| crystal | system | method | remark | result |
|---|---|---|---|---|
| RuAl (110) surface, bare before adsorption, with 1.0 × 10¹⁴ N atoms/cm² adsorbed | 1.00 nm² cell | r2SCAN+rVV10 | r2SCAN+rVV10's magnetism here may be an artefact | mean Bader charge (added N bonded to 1 Al and 2 Ru) -1.15 e; mean N-Ru bond length (added N bonded to 1 Al and 2 Ru) 1.843 Å; mean N-Al bond length (added N bonded to 1 Al and 2 Ru) 2.028 Å |
| a 3-layer stack of MoS2 in AbA BcB CaC stacking | sites lettered from the bottom, anions in capitals, doped by two symmetric gates, carriers at 300 K, atoms held fixed | rev-vdW-DF2 | not checked against measurements | p_1/p_tot (layers numbered from the bottom) at hole doping p_tot = 0.3×10¹³ cm⁻² 0.15; p_2/p_tot (layers numbered from the bottom) at hole doping p_tot = 0.3×10¹³ cm⁻² 0.57; p_3/p_tot (layers numbered from the bottom) at hole doping p_tot = 0.3×10¹³ cm⁻² 0.28; fraction of the doped electrons in layer 1 from the bottom at n = 0.3×10¹³ cm⁻² 0.42; fraction of the doped electrons in layer 2 from the bottom at n = 0.3×10¹³ cm⁻² 0.43; fraction of the doped electrons in layer 3 from the bottom at n = 0.3×10¹³ cm⁻² 0.15 |